| Compound | Space group | measured | Theory | Remark | net spin moment [μB/atom] |
|---|---|---|---|---|---|
| Zn2S3 | P21 | - | r²SCAN+rVV10 | - | 0.00 |
| CsAg | I41md | - | DFT (r2SCAN) | - | 0.00 |
| Ca4Ga5As | Amm2 | - | DFT (r2SCAN) | - | 0.00 |
| NiPd2O5 | Cmcm | - | r²SCAN+U | - | 0.00 |
| SnNbO3 | C2/c | - | r²SCAN+rVV10 | - | 0.00 |
| Re3OsN | Pmma | - | DFT (r2SCAN) | - | 0.00 |
| Y5N4 | R-3m | - | DFT (r2SCAN) | the magnetic order is undecided | 0.09 |
| TiTaCr | C2 | - | DFT (r2SCAN) | - | 0.02 |
| Cu2In | Fd-3m | - | DFT (r2SCAN) | - | 0.00 |
| LaNbS4 | Pc | - | r²SCAN+rVV10 | - | 0.00 |
| W4Fe2Ge | Pnma | - | DFT (r2SCAN) | - | 0.00 |
| Nb8Fe15Ru | R-3m | - | DFT-PBEsol | the magnetic order is undecided | 0.00 |
| LaFeO3 perovskite | Pnma | saturation moment per atom 0.0088 μB (orthorhombic perovskite, single crystal, in a saturating field, weak ferromagnetic moment of canted antiferromagnet, bulk) | hybrid DFT (HSE06) | - | 0.00 |
| Te2Se2O3 | P-1 | - | r²SCAN+rVV10 | - | 0.00 |
| antifluorite Li2Se | - | - | DFT (r2SCAN) | - | 0.00 |
| Ag18Au4Cd16Zn11S10 | P-4m2 | - | r²SCAN+rVV10 | - | 0.00 |
| Li2FeO3 | C2/m | - | r²SCAN+U | - | 0.67 |
| Ni2ScNbO6 | P-1 | - | r²SCAN+U | - | 0.00 |
| Bi2AsSe3 | P-3m1 | - | r²SCAN+D4 | - | 0.00 |
| MnTiTe2 | C2/m | - | r²SCAN+rVV10 | - | 0.47 |
| YRuGaSb3 | Cmce | - | r²SCAN+rVV10 | - | 0.00 |
| LaYNi2Te5 | P1 | - | r²SCAN+rVV10 | - | 0.00 |
| Sr2P | I4/mmm | - | DFT (r2SCAN) | - | 0.00 |
| Zr3O | P6322 | - | DFT (r2SCAN) | - | 0.00 |